r2SCAN+rVV10 predicts that V<sub>Se</sub>[0] in Se1 Te3 W2 (P-6m2) (48-atom cell) has a mean outward shift of the defect site's first shell of neighbours of -0.040 Å and a largest shift of a host atom of 0.041 Å. r2SCAN predicts that Y<sub>Al</sub>[0] in Al3 Pt1 Si2 Y3 (P-62m) (27-atom cell) has a mean outward shift of the defect site's first shell of neighbours of 0.067 Å and a largest shift of a host atom of 0.138 Å. PBEsol gives V<sub>Pd</sub>[0] (site 2 of 2) in Ni1 Pd6 Ti1 (P4/mmm) (32-atom cell) (remark: doubtful) a mean outward shift of the defect site's first shell of neighbours of -0.050 Å and a largest shift of a host atom of 0.077 Å. r2SCAN predicts that V<sub>Ga</sub>[0] (site 2 of 2) in Ga2 In1 N6 Sc3 (Amm2) (24-atom cell) has a mean outward shift of the defect site's first shell of neighbours of 0.196 Å and a largest shift of a host atom of 0.251 Å. r2SCAN predicts that Ir<sub>Zr</sub>[0] in Ir1 Pt3 Si4 Zr2 (P-4m2) (40-atom cell) has a mean outward shift of the defect site's first shell of neighbours of -0.041 Å and a largest shift of a host atom of 0.154 Å. r2SCAN predicts that V<sub>Mg</sub>[0] (next to 3 Rh) in Ba4 Cu1 Mg2 Rh1 (P-6m2) (32-atom cell) has a mean outward shift of the defect site's first shell of neighbours of 0.139 Å and a largest shift of a host atom of 0.251 Å. PBEsol predicts that V<sub>Te</sub>[0] (next to 3 Cd and 1 Hg) in Cd5 Hg1 S4 Te2 (P1) (24-atom cell) has a mean outward shift of the defect site's first shell of neighbours of -0.337 Å and a largest shift of a host atom of 1.184 Å. r2SCAN predicts that V<sub>Au</sub>[0] in Au3 In1 (Pm-3m) (32-atom cell) has a mean outward shift of the defect site's first shell of neighbours of -0.071 Å and a largest shift of a host atom of 0.125 Å.